First-principles data

SevenNet-l3i5 (machine-learned potential) run on tetragonal RbAuS2 (#127) finished: Voigt–Reuss–Hill shear modulus = 8.40 GPa, Hill Young's modulus EH = 22.33 GPa, stiffness matrix element C11 = 28.50 GPa, stiffness matrix element C12 = 14.60 GPa, stiffness matrix element C13 = 11.50 GPa, stiffness matrix element C33 = 76.99 GPa